DFT results

We ran PET-MAD-S 1.6 (machine-learned potential) on Zn4Ca in I4/mmm (remark: doubtful: it relaxed to a cell whose proportions differ from the given one's by over 8%; without LO-TO splitting) and found that its maximum zone-center phonon frequency (no LO-TO splitting) is 204 cm-1.
When GaZn2Cu in P4/mmm is calculated with PBEsol (remark: without LO-TO splitting), the maximum zone-center phonon frequency (no LO-TO splitting) is 241 cm-1.
We ran PBEsol on AlRhCuNb in P4mm (remark: without LO-TO splitting) and found that its maximum zone-center phonon frequency (no LO-TO splitting) is 320 cm-1.
When Pb5SSe2Te2 in R-3m is calculated with PBEsol (remark: without LO-TO splitting), the maximum zone-center phonon frequency (no LO-TO splitting) is 194 cm-1.